Simulation summary

ZnPdSr$_{2}$ (R3m) | r2SCAN+rVV10 | compression modulus: 27 GPa
GaFe$_{7}$ (P4/mmm) | DFT (r2SCAN) | compression modulus: 169 GPa
HfCoAl2 (Cmcm) | DFT (r2SCAN) | compression modulus: 148 GPa
Tl4Au6Se5 (P31m) | DFT (r2SCAN) | compression modulus: 16 GPa
ordered Sn$_{0.5}$Ge$_{0.5}$O$_{2}$ (P$\bar{4}$2$_{1}$m) | DFT (r2SCAN) | compression modulus: 224 GPa
GaZn$_{7}$Sm$_{16}$Sb$_{32}$ (I$\bar{4}$2m) | r2SCAN+rVV10 | compression modulus: 66 GPa
SnInLiO$_{4}$ (Imma) | r2SCAN+rVV10 | compression modulus: 108 GPa
NiTc$_{3}$P$_{4}$ (Pm) | DFT (LDA) | compression modulus: 237 GPa